r²SCAN+rVV10 run on TiN/o-Hf0.5Zr0.5O2/TiN stack in short circuit ((001)-oriented Pca2_1 film, N-terminated (111) electrodes), 8 cation planes thick, ordered alloy, rock-salt TiN strained to fit the film, abrupt single-domain model, polarization counted from cubic fluorite, with 1/2 H added for each outermost cation at its top interface, polarized away from the top interface (remark: not checked against measurements) finished: mean out-of-plane polar cation-anion offset in the bulk = 0.29 Å
r²SCAN+rVV10 run on ZrN/o-Hf0.5Zr0.5O2/ZrN stack in short circuit ((001)-oriented Pca2_1 film, N-terminated (111) electrodes), 8 cation planes thick, ordered alloy, rock-salt ZrN strained to fit the film, abrupt single-domain model, polarization counted from cubic fluorite (remark: not checked against measurements) finished: mean out-of-plane polar cation-anion offset in the bulk = 0.29 Å
r²SCAN+rVV10 run on Pca2_1 Hf0.5Zr0.5O2(111) ferroelectric capacitor with Pt(111) electrodes under short-circuit boundary conditions, 6 cation planes thick, ordered alloy, fcc Pt strained to fit the film, abrupt single-domain model, polarization counted from cubic fluorite, with 1/2 N added for each outermost cation at its top interface, polarized away from the top interface (remark: not checked against measurements) finished: mean out-of-plane polar cation-anion offset in the bulk = 0.17 Å